Compound & Symmetry & Method & Result \\
\hline
monoclinic In$_{2}$Ti$_{2}$O$_{7}$ & C2/m, monoclinic & an optimally tuned hybrid with spin-orbit coupling & calculated band gap 5.46 eV \\
rhombohedral Ca$_{2}$Rh$_{3}$Si & R$\bar{3}$m, rhombohedral & r2SCAN & root-mean-square Fermi velocity 5.42 10⁵ m/s; plasma frequency along a 3.82 eV; plasma frequency along b 3.82 eV; plasma frequency along c 5.22 eV \\
Cr3Si-type Mo$_{3}$Sn & - & r²SCAN+rVV10 & formation energy 0.03 eV/atom \\
monoclinic LaIn$_{3}$S$_{6}$ & P2$_{1}$/m, monoclinic & G0W0@r²SCAN (with r²SCAN's spin-orbit coupling added) & calculated least direct gap by G0W0 with spin-orbit coupling 2.10 eV; calculated excess of the least direct gap over the band gap by G0W0 with spin-orbit coupling 0.08 eV \\